Computed values

When a surface Mg atom (bonded to H and 5 O; level with the adsorbate-free surface's top heavy atom; one of 2 alike) beside intact adsorbed SiH3(NiPr2) on MgO(100) (clean surface) (0.71 nm⁻² coverage) is calculated with HSE06 ΔSCF on r2SCAN+rVV10 geometries (remark: its lab check passed, but had no case like this), the EB(Mg 2p3/2) − EB(substrate Mg 2p3/2) is 0.48 eV.